Formula, Space group, Method, Remark, Highest Γ-point phonon frequency [cm^-1]
Nb4Pt, Fmmm, PBEsol, without LO-TO splitting, 213
Ca3Pd2Au7, C2/m, PBEsol, doubtful: it relaxed to a cell whose proportions differ from the given one's by over 8%; without LO-TO splitting, 215